Simulation summary

Formula; Space group; System; Theory; Remark; Work function [eV]
PtPd5Ag4 (110) surface; P4/mmm; t_film = 3.9 Å; r2SCAN; -; 4.9
Ga2TeS; -; Cd_Ga (next to 1 Ga and 3 Te) in a sheet, 1/18 substitution; MS-PBEl; doubtful; 4.8